First-principles data

[DFT-LDA] Ca3N2OZn in P4/mmm, no. 123: lowest optical-branch frequency at the BZ center (negative for an imaginary mode) = 135.9 cm⁻¹
[DFT (PBEsol)] Nb2NiV3 in R-3m, no. 166: lowest optical-branch frequency at the BZ center (negative for an imaginary mode) = 140.0 cm⁻¹
[MACE-MPA-0 (machine-learned potential)] Sr2Li3Al4Si in P-4m2: lowest optical-branch frequency at the BZ center (negative for an imaginary mode) = 66.27 cm⁻¹
[DFT (PBEsol)] BaKO6Ru2 in Pmmm, no. 47: lowest optical-branch frequency at the BZ center (negative for an imaginary mode) = 125.2 cm⁻¹